silicon (Si) [Fd3̄m, cubic], B on Si's site at the perfect 60° dislocation, Burgers vector 1/2⟨110⟩, line along ⟨110⟩, glide plane (111), core structure: glide set, with a 5/7 ring and its core atoms paired along the line, one defect per 15.4 Å of line / r²SCAN / distance from B to its nearest atom (at the core, charge -1): 2 Å / Löwdin charge of B (at the core, charge -1): -0.83 e / distance of its best site from the core's centre (charge -1): 2.9 Å / excess Voronoi volume of its best site in the clean core (charge -1): -7.7 %
gas-phase Ru⁻ loss from Ru(CO)⁻ with CO as the neutral fragment / ωB97M-V//ωB97X-D3(BJ) (remark: not checked against measurements; unsure, as CCSD(T) disagrees; an atom's spin-orbit lowering may be too small) / dissociation energy at 0 K: 1.87 eV
O⁻ formation from gaseous AlOF₂ by electron-induced ion-pair dissociation, leaving AlF₂⁺ / r²SCAN-D4//ωB97X-D3(BJ) (remark: not checked against measurements) / thermochemical threshold energy at 0 K: 11.87 eV
EtNH2 adsorbed on bare Cu(111), coverage 1.14 per nm², intact / r²SCAN+rVV10 / net Bader charge on the adsorbate: 0.08 e / work function change on adsorption: -1.21 eV
rutile tin dioxide, oxygen interstitial, charge +1, spin 1/2, about C1 symmetry, nucleus: O with 1 O at 1.31 Å and 2 Sn at 2.09 to 2.34 Å, part of the defect and with the most spin, mean of 2 alike / DD-PBE0 on HSE06 geometries / isotropic ¹⁷O hyperfine coupling a: -42.2 MHz / axial ¹⁷O hyperfine coupling b (A∥ = a + 2b): -84.1 MHz / net spin on the atom (in its Voronoi cell): 0.466 electrons
zirconium aluminum carbide Zr₃Al₄C₆ [R3̄m, rhombohedral], r2SCAN structure / HSE / product ρλ of resistivity and mean free path (constant mean free path, along a): 29.8 ×10⁻¹⁶ Ω m² / product ρλ of resistivity and mean free path (constant mean free path, along c): 245 ×10⁻¹⁶ Ω m² / product ρλ of resistivity and mean free path (constant mean free path, from the conductivity's mean over directions): 42.1 ×10⁻¹⁶ Ω m²
gaseous MnMe(CO)4, name: tetracarbonyl(methyl)manganese / ωB97X-D3(BJ) / zero-point energy: 1.910 eV
pyrite-type palladium diantimonide, r2SCAN structure / PBEsol + Boltzmann transport with a constant mean free path (remark: the same calculation in r2SCAN missed its lab check) / apparent carrier density from the size of the mean Hall coefficient at 295 K: 1.21 ×10²² cm⁻³ / Hall mobility at 295 K per nm of mean free path: 1.88 cm²/(V s)
amorphous ternary oxide containing indium and gallium in a mole ratio of 2 to 1, O atom (bonded to 1 In and 2 Ga at 1.89 to 2.18 Å), defect-free, quenched sample 1 / LAK on r²SCAN geometries (remark: such values missed their lab check; a learned potential made the glass) / quadrupole coupling C_Q of ¹⁷O: 5.47 MHz
amorphous mixed oxide of indium, gallium and zinc in the atomic proportions 3:1:1, In atom (bonded to 5 O; 3.62 Å from the defect) at an O vacancy holding one H (charge -1; as H on metal; the missing O was bonded to 3 In; nearest metals In at 1.8 Å, In at 2.0 Å, In at 2.5 Å, Zn at 2.6 Å and In at 3.6 Å) / LAK on r²SCAN geometries (remark: such values missed their lab check, which had only other elements; a learned potential made the glass; metals trap two of the electrons, and in HSE06 such forms are almost never as stable as charge +1) / quadrupole coupling C_Q of ¹¹⁵In: -299 MHz
C adlayer on the Si-terminated Mo₃Si(110) surface, 1.35 nm² cell / r²SCAN+rVV10//rev-vdW-DF2 (remark: not checked against measurements; the surface itself rearranges; lies above a mixture of thinner and denser layers in rev-vdW-DF2) / mean formation energy per adsorbate (5.9 per nm², against CH4(g) and H2(g)): 2.55 eV / mean formation energy per adsorbate (11.8 per nm², against CH4(g) and H2(g)): 2.35 eV
(0001) face of alpha-quartz SiO₂ bearing 9.7 geminal silanols per square nanometer, etch step (*O)2SiF2 + CF2(g) → (*O)SiF2-CF2-*O (CF2 inserting into the Si-O back bond), 1.44 nm² cell / transition-state theory on rev-vdW-DF2//r²SCAN+rVV10 (remark: r2SCAN+rVV10 missed its lab check on barriers; a higher saddle may lie on the way) / log10 of the rate of crossing the barrier in s⁻¹ (from the gas at 1 Torr, per free site, 25 °C): -12.5 / log10 of the rate of crossing the barrier in s⁻¹ (from the gas at 1 Torr, per free site, 250 °C): -7.0 / log10 of the rate of crossing the barrier in s⁻¹ (from the gas at 1 Torr, per free site, 600 °C): -4.0 / log10 of the rate constant of crossing the barrier in s⁻¹ (from the adsorbed state, 25 °C): -8.3 / log10 of the rate constant of crossing the barrier in s⁻¹ (from the adsorbed state, 250 °C): -0.2 / log10 of the rate constant of crossing the barrier in s⁻¹ (from the adsorbed state, 600 °C): 4.1